## triclinic In2Ga3AlP6 (P1)
DFT-PBE results
unit-cell edge length a: 3.995 Å
b lattice parameter: 6.932 Å
length of lattice vector c: 10.57 Å

## cubic CaCl2 (Fm-3m), (110) face, 9.4 Å thick
HSE06@PBE results
calculated minimum direct band gap: 5.893 eV
observed: bulk CaCl2 (Pnnm): band gap 10.5 eV (single crystal, XPS and quantum yield)

## tetragonal LaSbOSe2 (P4/nmm)
DFT-PBE results
ΔEf: -1.68 eV/atom

## tetragonal ordered Ti0.5Zr0.5N (P4/mmm), (110) face, 6.6 Å thick
DFT-r2SCAN results
mean nearest-neighbor separation: 2.148 Å
film thickness measured between the outermost atomic centers: 4.598 Å
minimum atomic pair distance r_min: 2.006 Å

## rhombohedral ordered Zn0.5Hg0.5Se0.5Te0.5 (R3m), neutral mercury interstitial (Hg_i), 28-atom supercell, referenced to the pure elements
revPBE+D3(BJ) results
remark: doubtful: it includes the strain energy of another functional's geometry
defect formation enthalpy ΔHf: 1.26 eV

## monoclinic ordered InSbS1.5Te1.5 (Cm)
PET-OMat-S+D3(BJ) (machine-learned potential) results
isotropic shear modulus μ (Hill approximation): 16.62 GPa
VRH Young's modulus: 42.53 GPa

## Nb2W3Mo2 (C2/m)
PET-OMat-S (machine-learned potential) results
minimum optical phonon frequency ω_min at the Γ point (imaginary modes negative): 110.0 cm⁻¹

## orthorhombic Ta2O5 (Cmmm), (010) face, 19.5 Å thick
DFT-r2SCAN results
mean nearest-neighbor separation: 1.933 Å
film thickness measured between the outermost atomic centers: 17.56 Å
minimum atomic pair distance r_min: 1.881 Å

## Li (Fm-3m), (001) surface, 12.9 Å film
MEAM (force field) results
surface energy: 0.41 J/m2

## hexagonal MoN (P63/mmc), (11-20) face, 7.1 Å thick
DFT-PBE results
work function: 4.22 eV
observed: MoN (phase not stated): work function 5.33 eV (capacitor top electrode material)

## monoclinic ZrSi2N4 (P21/m)
TPSS results
calculated energy gap: 2.00 eV

## Cd (Fm-3m), (001) surface, 11.3 Å film
DFT-PBE results
surface energy: 0.50 J/m2
observed: Cd (phase not stated): mean surface energy 0.67 J/m² (573 K)

## trigonal SnSi5C3Ge3 (P3m1)
DFT-PBE results
electronic density of states near the Fermi level (within about 0.4 eV): 0.123 states/eV per atom

## tetragonal LaBC (I4mm), (100) face, 6.0 Å thick
DFT-r2SCAN results
electronic density of states near the Fermi level (within about 0.2 eV): 0.336 states/eV per atom

## tetragonal Ca2HgSn (I4/mmm)
PET-MAD-S 1.6 (machine-learned potential) results
V/N: 28.1 A^3/atom

## B27 TiSi, neutral hydrogen interstitial (H_i), 32-atom host supercell, Si-rich regime
DFT-r2SCAN results
defect formation enthalpy ΔHf: 0.23 eV

## orthorhombic V2HfTa2C5 (Imm2)
DFT-PBE results
V/N: 10.7 A^3/atom

## chalcopyrite LiInTe2, neutral lithium antisite on the indium site (Li_In), 32-atom supercell
DFT (LDA) results
total spin magnetic moment of the cell: 0.000 Bohr magnetons
highest spin magnetic moment among all atomic sites: 0.000 Bohr magnetons

## hexagonal TiMoN2 (P-6m2), (11-20) face, 7.1 Å thick
DFT (LDA) results
work function: 3.99 eV

## monoclinic Al6PAs5 (Cm), antimony at the arsenic position (Sb_As) (site 3 of 5), site fraction 1/10
PBE+D3(BJ) results
calculated widest gap in the density of states around EF: 1.212 eV
calculated ε(lowest unoccupied) − ε(highest occupied): 1.212 eV

## Fe (Im-3m), (110) surface, 13.6 Å film
DFT (LDA) results
mean nearest-neighbor separation: 2.366 Å
film thickness measured between the outermost atomic centers: 11.59 Å
minimum atomic pair distance r_min: 2.356 Å

## monoclinic ordered Ga0.4Al0.6P0.8As0.2 (Cm), (010) face, 3.9 Å thick
revPBE results
calculated energy gap: 2.10 eV

## rhombohedral ScAl2GaO6 (R3)
SevenNet-0+D3(BJ) (machine-learned potential) results
elastic stiffness c44: 98.86 GPa
highest zone-center phonon frequency of the computed cell: 699.6 cm⁻¹
excess enthalpy over a mechanical mixture of R3 Sc3GaO6 and R3 Al3GaO6: 22.58 meV/atom

## SnPtS3Se (Pm)
PET-OMAD-S+D3(BJ) (machine-learned potential) results
remark: without LO-TO splitting
highest phonon wavenumber at q = 0 (without LO–TO splitting): 325 cm⁻¹